DFT results

r²SCAN ΔSCF run on TiN(001)/m-HfO2(010)/TiN(001) stack with 3.7 extra O atoms per nm², Hf atom (bonded to 7 O at 2.16 to 2.30 Å and 1 C at 2.25 Å; bonded to the added C; 3.1 Å into the monoclinic HfO2(010) from the electrode's outer plane) at C on O's site (2.2 Å into the monoclinic HfO2(010) from the electrode's outer plane) in a stack (remark: atoms' shifts narrowly missed their lab check; one small model of the interface; the oxide's binding energies are probably too high) finished: Hf 4f binding-energy shift from gaseous HfF4 (Fermi-level reference for the solid, vacuum-level reference for the gas) = -8.60 eV